Computed values

| Compound | Symmetry | System | Method | Remark | log₁₀ K_pair at 100 °C (dilute-limit equilibrium ratio of pair concentration to the product of isolated-solute concentrations, all per host atom) | log₁₀ K_pair at 400 °C (dilute-limit equilibrium ratio of pair concentration to the product of isolated-solute concentrations, all per host atom) |
|---|---|---|---|---|---|---|
| Cu | Fm-3m, #225 | Al-N pair (Al on Cu's site and interstitial N), supercell with 108 lattice sites | r²SCAN | not checked against measurements; only an order of magnitude, with no vibrational entropy | 5.9 | 3.6 |